Calculated properties

Q: What does r2SCAN+rVV10 give for a neutral Se-on-Mo antisite defect (SeMo) (site 2 of 3) in ordered MoS1.5Se0.5 (space group P-6m2) (36-atom cell)?
A: The computed energy of the lowest unoccupied state relative to the highest occupied state is 0.000 eV.

Task: estimate the optPBE-vdW result for the (1 0 0) surface of ordered GaP0.75Sb0.25 (space group I-42m) (14.0 Å film) (remark: doubtful: it includes the strain energy of another functional's geometry).
Answer: surface energy per unit area 1.17 J/m²

Task: estimate the SOGGA result for La3Ni4In2 (space group C2/m).
Answer: computed electronic band gap 0.00 eV

Task: estimate the PET-OMat-S (machine-learned potential) result for Cu3Ag2Pt (space group R3m) (remark: without LO-TO splitting).
Answer: highest phonon wavenumber at q = 0 (without LO–TO splitting) 232 cm⁻¹

Q: What does r2SCAN+SOC give for the (10-10) surface of Al3RhMg3Si2 (space group P-62m) (5.8 Å film)?
A: The electronic DOS in a window of about ±0.2 eV centered on the Fermi energy is 0.497 states/eV per atom.

Q: What does r2SCAN+SOC give for the (0 0 1) surface of RuTi2 (space group Cmcm) (11.0 Å film) (remark: doubtful: it includes the strain energy of another functional's geometry)?
A: The surface energy per unit area is 2.38 J/m².

Task: estimate the MACE-MPA-0 (machine-learned potential) result for a neutral Te-on-Se antisite defect (TeSe) (site 3 of 5) in ZnCd7Se5Te3 (space group P3m1) (48-atom cell, from the pure elements).
Answer: E_f 0.32 eV

Task: estimate the SevenNet-l3i5 (machine-learned potential) result for the (1 0 0) surface of AlPd2Ba (space group Pmmn) (4.3 Å film).
Answer: surface energy per unit area 0.68 J/m²

Task: estimate the DFT (r2SCAN) result for a Hg-for-Zn substitution (HgZn) in InZnAuSc (space group F-43m) (1 in 8).
Answer: energy of substitution 0.16 eV

Q: What does r2SCAN+D3(BJ)-ATM give for a S-for-Cl substitution (SCl) (4-fold site) in KCl3 (space group P-1) (1 in 24) (remark: doubtful: it includes the strain energy of another functional's geometry)?
A: The energy of substitution is 1.19 eV.

Task: estimate the hybrid DFT (HSE06) result for ZnCaOS (space group P63mc).
Answer: mean atomic volume 17.5 Å3/atom

Q: What does DFT (LDA) give for a (010)-oriented film of ordered Ga0.5Al0.5N (about 8 Å thick)?
A: The VBM depth below vacuum is 5.05 eV.

Q: What does DFT (LDA) give for Fe5Hf (space group F-43m)?
A: The computed electronic band gap is 0.00 eV.

Task: estimate the DFT (r2SCAN) result for the (100) surface of LaIr2GeSi (space group I4mm) (4.1 Å film) (remark: doubtful).
Answer: work function Φ 4.11 eV

Task: estimate the SevenNet-0 (machine-learned potential) result for a Sc-for-Y substitution (ScY) in M'-type TaYO4 (1 in 4).
Answer: energy of substitution 0.61 eV

Task: estimate the DFT (PBEsol) result for the (1 0 0) surface of ScBaSi (space group P4/nmm) (9.5 Å film).
Answer: surface energy per unit area 0.92 J/m²

Q: What does DFT (LDA) give for NbMo2Pt2Si6 (space group Cm)?
A: The electronic DOS in a window of about ±0.4 eV centered on the Fermi energy is 0.510 states/eV per atom.

Q: What does DFT (PBEsol) give for a Cd-for-Sb substitution (CdSb) (next to 2 Se and 4 Te) in Ge2Sb2SeTe4 (space group Cm) (1 in 8)?
A: The energy of substitution is -0.22 eV.

Q: What does DFT (r2SCAN) give for Sn4Zn4CaBa3 (space group C2/m) (remark: doubtful: it includes the strain energy of another functional's geometry)?
A: The formation energy is -0.59 eV per atom.

Q: What does hybrid DFT (HSE06) give for a neutral Ga-site vacancy (VGa) (4-fold site) in GaI2 (space group C2) (48-atom cell)?
A: The average outward breathing displacement of the defect's nearest neighbours is -0.112 Å and the maximum host-atom displacement is 2.445 Å.

Q: What does DFT (r2SCAN) give for NiCoMoSi3 (space group Pm)?
A: The mean bond length at the Ni site for 8-fold coordination is 2.370 Å and the mean bond length at the Co site for 8-fold coordination is 2.351 Å.

Task: estimate the DFT (r2SCAN) result for a neutral Au-site vacancy (VAu) (next to 6 Au, 4 Cu and 2 Ga) in Ga2Cu3Au6 (space group P-1) (33-atom cell).
Answer: electronic DOS in a window of about ±0.4 eV centered on the Fermi energy 0.283 states/eV per atom

Q: What does DFT (r2SCAN) give for a Fe-for-Rh substitution (FeRh) (next to 5 Pt and 7 Rh) in Pt5Rh7 (space group C2/m) (1 in 21) (remark: doubtful: it includes the strain energy of another functional's geometry)?
A: The energy of substitution is -0.84 eV.

Q: What does hybrid DFT (HSE06) give for the (11-20) surface of zeta-Ti4N3 (4.5 Å film)?
A: The work function Φ is 3.03 eV.